Simulation summary

CsKI₂ (R3̄m), under an applied pressure of 2 GPa / PBEsol / bulk modulus: 20 GPa
Pd3PtNiSi5 (P4mm) / PET-OMat-S (machine-learned potential) / bulk modulus: 168 GPa
rock-salt CdTe / PBE / bulk modulus: 48 GPa; vs observed: bulk modulus = 68.7 GPa (6-coordinate, high-pressure phase)
Al3PAsSb (Imm2) / PBEsol / bulk modulus: 69 GPa